Task: estimate the r2SCAN result for the (110) TiCu2Al surface (Fm-3m) (6.3 Å film).
Answer: mean distance to the nearest neighbour 2.559 Å, distance between the film's outermost nuclei 4.220 Å and shortest distance between two atoms 2.540 Å

Task: estimate the HISS result for the (001) Zr2ZnN surface (Cmcm) (6.6 Å film).
Answer: work function 3.45 eV

Q: What does rMS-RPBEl give for an arsenic dopant on a silicon site (4-fold site) in SrRuSi3 (I4mm) (1 in 27) (remark: doubtful: it includes the strain energy of another functional's geometry)?
A: The substitution energy is -0.35 eV.

Task: estimate the PET-OMat-S (machine-learned potential) result for Pt2Pd2Ni5 (C2/m).
Answer: shear modulus (Hill average) 72.32 GPa, Young's modulus (Hill average) 193.2 GPa, Poisson's ratio (Hill average) 0.336, longitudinal speed of sound in a polycrystal 4.794 km/s, transverse speed of sound in a polycrystal 2.383 km/s and elastic Debye temperature 338.7 K

Q: What does MACE-MPA-0 (machine-learned potential) give for BaPbMgN6Ge6O6 (R3)?
A: The highest zone-centre vibration of the computed cell is 738.2 cm⁻¹ and the energy of mixing from Ba2MgN6Ge6O6 and Pb2MgN6Ge6O6 in the R-3 structure is 1.398 meV/atom.

Q: What does PBEsol give for a (100) film of Y2Ni2Sn (about 7 Å thick (on the ordered crystal's own axes))?
A: The density of states within about 0.2 eV of the Fermi level is 0.743 states/eV per atom.

Q: What does r2SCAN give for an aluminum dopant on a mercury site in CdHgZn2Te4 (Cm) (1 in 4) (remark: doubtful)?
A: The substitution energy is 0.26 eV.

Q: What does LDA give for a tantalum dopant on a platinum site in fluorite-type PtSn2 (1 in 8)?
A: The density of states within about 0.4 eV of the Fermi level is 0.434 states/eV per atom.

Task: estimate the r2SCAN+rVV10 result for a neutral sulfur interstitial in La2GeS5 (Pbam) (32-atom cell, from the pure elements).
Answer: formation energy 1.23 eV

Q: What does r2SCANh give for a barium dopant on a strontium site in Sr2AsI (R-3m) (1 in 14)?
A: The calculated widest gap near the Fermi level is 2.292 eV and the calculated gap between filled and empty levels is 2.292 eV.

Q: What does PBEsol give for the (110) surface of Hf2Ta2NbC5 (I4/mmm) (9.0 Å film)?
A: The surface energy is 1.73 J/m2.

Task: estimate the HSE12 result for the (10-10) Ta2RuFe3 surface (P6_3/mmc) (4.1 Å film).
Answer: work function 4.11 eV

Task: estimate the HISS result for the (001) Cs2IrOCl5 surface (Cmcm) (12.9 Å film).
Answer: calculated band gap 3.42 eV

Q: What does LDA give for Y2FeGa6 (Fm-3m)?
A: The density of states within about 0.4 eV of the Fermi level is 0.482 states/eV per atom, the spin polarisation near the Fermi level is -34.46 %, the largest spin moment on one atom is 1.209 μB, the magnetocrystalline anisotropy (positive for an easy axis) is 0.000 meV/atom, the magnetocrystalline anisotropy per volume (positive for an easy axis) is 0.000 MJ/m³ and the orbital moment of the most magnetic element is 0.088 μB.

Q: What does HSEsol give for the (110) surface of Zr4NbZn5 (P4/mmm) (4.8 Å film)?
A: The work function is 4.40 eV.

Q: What does HSE06 give for the (11-20) Cd3Hg2SeTe4 surface (R3m) (9.1 Å film)?
A: The electron affinity is 3.92 eV.

Q: What does MS-PBEl give for a vanadium dopant on a palladium site in delta-Pd2Al3 (1 in 18) (remark: doubtful: it includes the strain energy of another functional's geometry)?
A: The substitution energy is 2.88 eV.

Task: estimate the PBEsol result for a (100) film of Co3Pt2Ni4 (about 11 Å thick (on the ordered crystal's own axes)).
Answer: net magnetic moment 1.01 μB/atom

Q: What does PET-OMat-S (machine-learned potential) give for a selenium dopant on an antimony site (next to 1 Ga and 3 In) in InGa2AsSb2 (P3m1) (1 in 8)?
A: The substitution energy is -0.92 eV.

Q: What does r2SCAN+rVV10 give for a gallium dopant on an indium site in CuAu-ordered copper indium sulfide (P-4m2) (1 in 8)?
A: The calculated widest gap near the Fermi level is 0.399 eV and the calculated gap between filled and empty levels is 0.399 eV.
When undoped CuInS2 (chalcopyrite, I-42d) is measured, the band gap is 1.53 eV.

Q: What does PET-MAD-S 1.6 (machine-learned potential) give for TaNb3W3 (Cmcm)?
A: The shear modulus (Hill average) is 59.07 GPa, the Young's modulus (Hill average) is 157.6 GPa, the highest zone-centre vibration of the computed cell is 208.2 cm⁻¹, the energy of mixing from Ta4W3 and Nb4W3 in the I4/mmm structure is 0.430 meV/atom, the Poisson's ratio (Hill average) is 0.334 and the longitudinal speed of sound in a polycrystal is 4.113 km/s.

Q: What does HSE03 give for the (100) Pd8Al2Sb surface (C2/m) (13.2 Å film)?
A: The density of states within about 0.2 eV of the Fermi level is 0.309 states/eV per atom.

Task: estimate the HISS result for an aluminum dopant on a silicon site in Na2In2SiS6 (Cc) (1 in 4) (remark: doubtful).
Answer: calculated widest gap near the Fermi level 2.104 eV
As measured, undoped Na2In2SiS6 (monoclinic, Cc) has a band gap of 3.27 eV.

Task: estimate the HSE03 result for Fe3O4 (Amm2).
Answer: largest spin moment on one atom 3.967 μB
As measured, Fe3O4 (Fd-3m) has an ordered moment of 3.82 μB (for Fe, A site, polarized neutron diffraction).

Task: estimate the HSE06 result for a neutral Bi-on-S antisite in a sheet of Bi2S2Se (35-atom cell) (remark: doubtful).
Answer: electron affinity 6.17 eV

Q: What does r2SCAN give for the (001) MgHfSb surface (P4/nmm) (7.3 Å film)?
A: The mean distance to the nearest neighbour is 3.037 Å, the distance between the film's outermost nuclei is 4.536 Å and the shortest distance between two atoms is 3.037 Å.

Task: estimate the r2SCAN result for a (010) film of LaPTe (about 8 Å thick (on the ordered crystal's own axes)).
Answer: calculated smallest direct gap 0.227 eV

Task: estimate the PBEsol result for LiCu3ZrSe4 (P-43m).
Answer: volume 21.0 Å³/atom

Task: estimate the HSE06 result for the (111) Ag3ZnIn8 surface (Pm-3m) (11.3 Å film).
Answer: work function 3.97 eV

Task: estimate the PBEsol result for the (111) Hf6Zr2N surface (Fm-3m) (5.1 Å film).
Answer: calculated band gap 0.00 eV

Task: estimate the optPBE-vdW result for a lead dopant on a gallium site in Ga2Se2Te (I4_1md) (1 in 12) (remark: doubtful: it includes the strain energy of another functional's geometry).
Answer: substitution energy 1.26 eV

Q: What does LDA give for the (100) surface of Mg2Ru2P (P4/mbm) (6.0 Å film) (remark: doubtful)?
A: The density of states within about 0.2 eV of the Fermi level is 0.617 states/eV per atom.